Simulation summary

Within HSE12, AgCuAl4 (R-3m) is found to have a theoretical bandgap of 0.0 eV.
MoRu2 (C2/c) was studied in SOGGA, where its cell volume per atom equals 14 Å^3/atom.